binary-encounter-Bethe (BEB) theory on Hartree-Fock orbitals with an ωB97M-V threshold predicts that gaseous Cu(OMe) (name: methoxocopper) (remark: not checked against measurements; Hartree-Fock's electronic state may differ from DFT's) has an electron-impact total ionization cross section (TICS) at 10 eV of 0.343 Å², an electron-impact total ionization cross section (TICS) at 12 eV of 0.791 Å², an electron-impact total ionization cross section (TICS) at 15 eV of 1.50 Å², an electron-impact total ionization cross section (TICS) at 20 eV of 2.99 Å², an electron-impact total ionization cross section (TICS) at 30 eV of 5.14 Å² and an electron-impact total ionization cross section (TICS) at 50 eV of 7.25 Å².
DD-r²SCAN gives B on Si's site next to B on Si's site in 4H-SiC (space group P63mc) (in its lowest form at each charge) (remark: the pair may not be bound; not checked against measurements) a charge-state -2 relaxation volume, Fermi level pinned to the valence band edge of -11.6 Å³, a relaxation volume of the defect with charge -2, electron chemical potential at the CBM of -12.6 Å³, a dE_f/dε_∥ ((001) biaxial strain, tension positive, charge state -2, EF = E_VBM) of 381 meV/%, a rate of change of the formation energy with uniaxial-stress tensile strain along [100], q = -2, Fermi energy at the valence band edge, lowest value over orientations of 149 meV/% and a maximum strain derivative of the defect formation energy over orientations, uniaxial tension along [100], charge state -2, Fermi level at the VBM of 154 meV/%.
r²SCAN ΔSCF on r²SCAN+rVV10 geometries gives a surface Co atom (bonded to 6 Si, and to Cl and Ta of the adsorbate; 0.5 Å below the adsorbate-free surface's top heavy atom) beside reacted TaCl5 (split into Cl3Ta (on Co and Si), Cl (on Si) and Cl (on Co and Si)) on pristine CoSi₂(111) terminated by a complete Si–Co–Si triple layer (adsorbed at a surface density of 0.91 × 10¹⁴ per cm²) (remark: its lab check passed, but had no case like this; other products may be lower) a Co 2p3/2 binding energy shift relative to the substrate peak of -0.27 eV, an initial-state contribution to the Co 2p3/2 core-level shift relative to the substrate peak of -0.05 eV and a final-state term of ΔEB(Co 2p3/2) relative to the substrate peak of -0.22 eV.
RPBE//rev-vdW-DF2 gives the reaction SiCl2F2* → SiCl2F* + F* on Si-terminated C49-TiSi2(021) (axes a < c < b) an Ea,app (from the gas-phase reactant) of 1.29 eV.
r²SCAN on r²SCAN+rVV10 geometries gives a surface Ge atom (bonded to 3 Ge, and to N of the adsorbate; level with the adsorbate-free surface's top heavy atom) beside the adsorbed product of the step Ge-H* + SiMe3(NMe2) → Ge-NMe2* + SiHMe3 on germanium (100) surface in the 2×1 reconstruction with one hydrogen atom bonded to each dimer atom (adsorbed at a surface density of 0.78 × 10¹⁴ per cm²) (remark: the product may have lower forms) an atoms-in-molecules (AIM) charge on Ge in the ground state of 0.57 e and a Bader charge on Ge in the core-hole state, including the charge of the hole of 0.31 e.
r²SCAN+rVV10 predicts that t-phase Hf₀.₅Zr₀.₅O₂ (P42/nmc) with 6.25% Sr (cation-site basis) and 3.12% compensating O vacancies (O-site basis) (in-plane cell vectors of the polar phase's (001) plane scaled by 0% biaxial strain, own orientation of lowest energy, one special quasi-random Hf₁₅Zr₁₅Sr₂O₆₂ cell) (remark: this method missed its lab check; the tetragonal cell is distorted, and is tetragonal only on average) has an average low-frequency dielectric constant at constant strain of 30.5, a clamped static out-of-plane κ for a fourfold axis lying in the film plane of 35.1, a minimum principal static dielectric constant (clamped, constant strain) of 25.1, an intermediate principal static dielectric constant at constant strain of 28.9 and a highest principal static k value at fixed strain of 37.4.
DFT-r2SCAN gives N on Si's site in beta-Si3N4 (space group P63/m) (charge +1, Cs symmetry) an average N–N bond length over 4 bonds to the defect N of 1.534 Å and a net integrated spin magnetization of 0 μB.
rev-vdW-DF2 predicts that the reaction Ru(CF3C(O)CC(CF3)O)* → Ru* + CF3C(O)CC(CF3)O* on Ru(0001) (remark: this method puts whole depositions too far uphill) has a ΔE_rxn (species adsorbed separately) of 0.10 eV.
PBEsol + defect scattering theory gives selenium at a substitutional site in cubic copper (space group Fm3̄m, cubic) a residual resistivity per atomic percent in the dilute limit of 8.56 μΩ cm per at.%.
CCSD(T)//PBE0-D3(BJ) gives the gas-phase reaction PH3 + H2O → PH2(OH) + H2 (remark: not checked against measurements; the barrier from the reactants' complex may be much higher) a ΔH^‡ at 298 K for one step, referenced to isolated reactants of 284.8 kJ mol⁻¹.
RPBE//rev-vdW-DF2 predicts that the reaction SiHN(C(CH3)(NCH3))(CH3)* → SiN(C(CH3)(NCH3))(CH3)* + H* on Sc/Si-terminated ScSi(010) (axes c < a < b) (remark: not checked against measurements; the program warned about an electronic state) has a ΔE_rxn (species adsorbed separately) of -0.23 eV.
DFT-r2SCAN gives O-site N in amorphous In-Zn mixed oxide ([In]:[Zn] = 1:1) (averaged across sites) (remark: a learned potential made the glass; not checked against measurements, and a related check on crystals missed) an energy of reaction of ½N₂ with the oxygen vacancy of charge 0 to give a filled site of charge -1 (Fermi level at the bottom of the conduction band, negative if energetically favourable) of 1.04 eV and an energy of reaction of ½N₂ with the oxygen vacancy of charge +2 to give a filled site of charge -1 (Fermi level at the bottom of the conduction band, negative if energetically favourable) of 1.74 eV.
r²SCAN+rVV10 gives wurtzite AlN doped with 4.17% Lu on the cation sites (no applied stress, one SQS realization with cell contents Al₄₆Lu₂N₄₈, uniformly poled (one domain)) (remark: this method missed its lab check) a piezoelectric charge constant d33 of 6.0 pm/V, a piezoelectric charge constant d31 of -2.4 pm/V, a piezoelectric charge constant d15 of -2.8 pm/V and a film piezoelectric modulus d33,f under substrate clamping, along c of 4.41 pm/V.
DFT-r2SCAN predicts that a Ga atom (neighbours O at 1.84, 1.87 and 1.87 Å; nearest metal In at 3.03 Å; 1.81 Å from the defect) with the most spin in its sphere at an O vacancy (charge +1; the missing O was bonded to 2 Ga and 1 Zn; nearest metals Ga at 1.8 Å, Ga at 1.9 Å, Zn at 2.2 Å, Zn at 3.6 Å and Zn at 3.7 Å) in amorphous multicomponent oxide with In, Ga and Zn cations in a mole ratio of 1:4:1 (remark: not checked against measurements; a learned potential made the glass; this method's Ga and In couplings were 30 to 70% too small in two measured radicals; the isotropic part lacks core polarization; this form is never the stable one in HSE06) has a Fermi contact term of the ⁶⁹Ga nucleus of 1345 MHz, a principal ⁶⁹Ga hyperfine coupling constant of smallest magnitude of 1288 MHz, a ⁶⁹Ga hyperfine tensor eigenvalue of second-largest magnitude of 1292 MHz and a largest-magnitude principal component of the gallium-69 hyperfine interaction of 1456 MHz.
ωB97M-V//r²SCAN+rVV10 predicts that GaEt3 adsorbed on Si(100)-(2×1), with one Cl on each dimer atom (non-dissociative adsorption, θ = 0.85 nm⁻²) (remark: not checked against measurements; at best metastable, as a reacted form is lower in r2SCAN+rVV10) has an adsorption energy, defined as E(adsorbate/surface) − E(surface) − E(free adsorbate) of -0.60 eV.
ωB97M-V/SMD//B3LYP-D4 predicts that the aqueous oxidation of the Si-H bond of Si-H on the dimer of a nine-atom cage cut from Si(100) and capped with H (a cluster model of silicon) by HO2⁻ (reactants plus 3 explicit H2O, etchant conc. 1 M, multistep oxidative route) (remark: this method missed its lab check; probably too high, as this functional overestimates saddles with a long O-O bond) has a gas-phase electronic component of the free-energy barrier at 25 °C of -45.0 kJ mol⁻¹, a ΔΔG‡_solv (continuum model, 25 °C) of 81.1 kJ mol⁻¹, a zero-point correction to the Gibbs free energy barrier at 25 °C of -0.6 kJ mol⁻¹, a finite-temperature enthalpy correction to the Gibbs free energy barrier (without ZPVE) at 25 °C of 2.4 kJ mol⁻¹ and an activation entropy term −TΔS‡ at 25 °C of 50.1 kJ mol⁻¹.
B3LYP-D4/C-PCM gives the third transition state in the aqueous cleavage of the Si-O bond of Si((CH2)3NH2)(OH)2-OSiH3 (a cluster model of a low-k film or a silane's monolayer) by water (3 further explicit waters, in pure water, associative path; at this point: Si-O breaks) a Si(central)–O(leaving) bond length of 2.286 Å and an imaginary frequency (absolute value) of 172 cm^-1.
harmonic transition-state theory on optB88-vdW//rev-vdW-DF2 gives decomposition of adsorbed COH to adsorbed OH and adsorbed atomic carbon on the Rh(111) surface (remark: the same calculation in rev-vdW-DF2 missed its lab check on barriers) a base-10 logarithm of the forward reaction rate constant in s⁻¹ at 200 °C of -5.1, a base-10 logarithm of the forward reaction rate constant in s⁻¹ at 300 °C of -2.1, a base-10 logarithm of the forward reaction rate constant in s⁻¹ at 400 °C of 0.1 and a log10 of the reverse rate constant in s⁻¹ at 300 °C, per site at unit coverages of 2.9.
PBE0-D3(BJ) gives gaseous SiH3(NH2) a d_Si-H (central atom-ligand bond) of 1.485 Å, a d_Si-N (central atom-ligand bond) of 1.721 Å, an intrinsic atomic orbital charge on the central Si of 0.81 e and a net atomic charge of the central silicon atom by Bader partitioning of 2.83 e.
transition-state theory on r²SCAN+rVV10 (no better than guessing on published processes) predicts that the initial uptake of bis(2,4-dimethylpentadienyl)ruthenium after the inhibitor aniline (100 Pa; a layer with a one-molecule gap in each cell wherever it stays) on bare Ru(0001) surface relative to amorphous SiO₂ with 4.1 OH nm⁻² (precursor gas at 10 Pa) (remark: this method missed its lab check on sticking probabilities; first steps on ideal surfaces, not a film's selectivity; one patch of a glass that a learned potential made; the slab has a lower form; this approach missed its lab check on selectivity; uptake on Ru(0001) may be too high; uptake on SiO2 is rough) has a log10 of the ratio of the uptake rate on Ru(0001) to that on SiO₂ at 150 °C of 9.6, a log10 of the ratio of the uptake rate on Ru(0001) to that on SiO₂ at 250 °C of 7.8 and a log10 of the ratio of the uptake rate on Ru(0001) to that on SiO₂ at 350 °C of 7.3.
r²SCAN-D4//PBE0-D3(BJ) gives the gas-phase reaction CoCl2(PMe3) → CoCl2 + PMe3 (remark: this method missed its lab check; a ground state's spin is unsure) a BDE_298 of 136.2 kJ mol⁻¹.
r²SCAN on PBEsol geometries gives W randomly substituted for Si in tetragonal pentatungsten trisilicide (space group I4/mcm, tetragonal) (concentration 17% on the silicon sublattice, 6.2 per 100 sites overall) a Fermi-level DOS per atom of 0.55 states/(eV atom).
DFT-r2SCAN gives an O atom (bonded to 3 In and 1 Ga; to 2 In and 1 Ga without the defect; 3.30 Å from the defect) at interstitial H (charge -1; as H on metal; nearest metals In at 1.8 Å, In at 2.0 Å, Ga at 2.8 Å, In at 3.1 Å and Zn at 3.2 Å) in amorphous multicomponent oxide with In, Ga and Zn cations in a mole ratio of 2:2:1 (remark: such values missed their lab check; a learned potential made the glass; usually not the lowest form at this charge) a C_Q(¹⁷O) of -4.00 MHz and a ηQ of 0.86.
HSE06 on r²SCAN geometries gives an In atom (bonded to 5 O and 1 H; to 6 O without the defect; 2.13 Å from the defect) at an O vacancy holding one H (charge +1; as H on metal; the missing O was bonded to 3 In; nearest metals In at 2.1 Å, In at 2.1 Å, In at 2.2 Å, Zn at 2.9 Å and Ga at 3.4 Å) in a-InGaZnO₄ obtained at a quenching rate of 3 K ps⁻¹ (remark: such values missed their lab check, which had only other elements; a learned potential made the glass) a C_Q(¹¹⁵In) of 150 MHz.
r²SCAN+rVV10 gives a free-standing (001) film of 4 cation layers cut from monoclinic (P21/c) Hf0.5Zr0.5O2 (Hf and Zr in alternate planes, with 2 × (O replaced by 2 F) on each face per 27 Å² cell) (remark: not checked against measurements; the k-mesh can miss a band edge) an EA (bulk band edge, higher-vacuum-level surface) of 5.16 eV and an EA (bulk band edge, lower-vacuum-level surface) of 5.11 eV.
transition-state theory on optB88-vdW//r²SCAN+rVV10 gives the reaction O-H* + Ru(tmm)(CO)3 → O-Ru(CO)3(tmm·H)* (Ru(tmm)(CO)3 = tricarbonyl(trimethylenemethane)ruthenium) on disordered RuO₂ on Ru(0001) with an OH density of 3.8 nm⁻² (ruthenium native-oxide model) (1.57 nm² surface unit cell, gas-phase pressure of 10 Pa) (remark: r2SCAN+rVV10 missed its lab check on sticking probabilities; a lower path may exist; includes a change of the surface's moments; its electronic state is in doubt; one patch of a glass that a learned potential made; the adsorbed molecule has a nearly broken bond) an Arrhenius activation energy of the surface reaction starting from the adsorbed state at 250 °C of 0.57 eV, a log10 of the rate constant from the adsorbed state in s⁻¹ at 250 °C of 9.0 and a log10 of the forward turnover frequency in s⁻¹ at 250 °C, neglecting the reverse reaction of 0.3.
r²SCAN+rVV10 gives the etch step (*Ge)(*GeH)(*Si)SiF + HF(g) → (*Ge)(*GeH)SiF2 + *SiH (HF breaking the Si-Si back bond) on (100) surface of Si₀.₅Ge₀.₅ in the 2×1 reconstruction with one H at each end of every dimer (1.22 nm² surface cell, reaction at Si breaking its 2.36 Å bond, initial-state bond distances 1.61 Å (F), 2.36 Å (Si), 2.40 Å (Ge) and 2.46 Å (Ge)) (remark: its k-points omit Γ, so the gap may be too wide; one random arrangement of the alloy) a highest occupied orbital energy of the initial slab on the absolute vacuum scale of -5.23 eV and an energy of the lowest unoccupied state of the initial slab, referenced to vacuum of -3.60 eV.
r²SCAN+rVV10 predicts that a substrate-free HfO₂ film 8 cation layers thick, cut parallel to the (100) plane of the tetragonal P42/nmc crystal (indices w.r.t. 3.6×3.6×5.2 Å cell, O swapped for 2 F on both sides, 1× per side per 37 Å²) (remark: not checked against measurements; it may have no barrier to the lower form; only metastable) has a γ_surf (mean of both faces, relative to the crystal and free HF and H2O at 0 K) of 0.62 J/m², an E_rel w.r.t. bulk monoclinic P21/c, HF(g) and H₂O(g) at 0 K of 305.9 meV per cation, an E − E_min (E_min: lowest energy found for this film) of 57 meV per cation and a vacuum-level difference ΔE_vac between the two sides (absolute value) of 0.63 eV.
HSE06 on r²SCAN geometries predicts that an O atom (bonded to 1 In and 2 Ga; 3.13 Å from the defect) at interstitial H (charge +1; as a hydroxyl; nearest metals Ga at 2.3 Å, Ga at 2.4 Å, Ga at 2.5 Å, In at 3.1 Å and In at 3.2 Å) in non-crystalline In-Ga oxide of metal composition In:Ga = 1:5 (remark: such values missed their lab check; a learned potential made the glass) has a C_Q(¹⁷O) of 6.00 MHz.
r²SCAN-D4//ωB97X-D3(BJ) gives the gas-phase dissociative ionization e⁻ + Ge(NHMe)(NEtMe) → Ge(NEtMe) + NHMe⁺ (rearranged) + 2 e⁻ (remark: not checked against measurements) a thermochemical threshold at 0 K of 9.28 eV.
LAK on r²SCAN geometries gives an O atom (bonded to 1 In and 3 Zn; 2.72 Å from the defect) at interstitial H (charge -1; as H on metal; nearest metals Zn at 1.6 Å, Zn at 1.9 Å, Zn at 2.1 Å, Zn at 2.3 Å and Zn at 3.0 Å) in amorphous multicomponent oxide with In, Ga and Zn cations in a mole ratio of 2:1:3 (remark: such values missed their lab check; a learned potential made the glass; usually not the lowest form at this charge; the sign means little, as η is near 1) a C_Q(¹⁷O) of -2.79 MHz.
rev-vdW-DF2//r²SCAN+rVV10 predicts that the etch step (*O)3Si(OH) + HF(g) → (*O)3SiF + H2O(g) (HF replacing OH, with a neighbouring group of the surface as the proton's relay) on amorphous SiO₂ with an OH coverage of 4.1 nm⁻² (four-coordinate silicon site, initial bond distances to oxygen 1.59, 1.61, 1.64 and 1.65 Å, 1.45 nm² cell) (remark: r2SCAN+rVV10 missed its lab check on barriers; one patch of a glass that a learned potential made; one site of one small amorphous model; the surface is metastable, as it has a lower form) has an activation energy Ea, referenced to the adsorbed state of 0.74 eV, an ETS relative to the separated reactants of 0.00 eV and an ETS − E_intermediate for the reverse step of 0.39 eV.